DFT results

## H-terminated Si0.5Ge0.5(100)-(2×1) surface with one H per dimer atom, etch step (*Ge)2(*SiH)GeH + HF(g) + HF(g) → (*Ge)2(*SiH)GeF + HF(g) + H2(g) (HF replacing H, with a second HF as the proton's relay), surface unit cell of 1.22 nm²
r2SCAN+rVV10 results
remark: one random arrangement of the alloy
ZPVE correction to the activation barrier from the adsorbed state: -0.11 eV
change in zero-point energy from the separated reactants to the transition state: 0.02 eV
zero-point vibrational energy correction to the coadsorption energy of both reactants before reaction: 0.12 eV
zero-point energy correction to the reaction energy, from separated reactants to separated products: -0.12 eV